{"formula": "Sc4Ge2O", "sg": "I4/mmm, No. 139", "xc": "MACE-MPA-0 (machine-learned potential)", "remark": "without LO-TO splitting", "highest optical phonon frequency at Γ [cm⁻¹]": 517}
{"formula": "AlCu4Pt3", "sg": "R3m, No. 160", "xc": "DFT (PBEsol)", "remark": "without LO-TO splitting", "highest optical phonon frequency at Γ [cm⁻¹]": 362}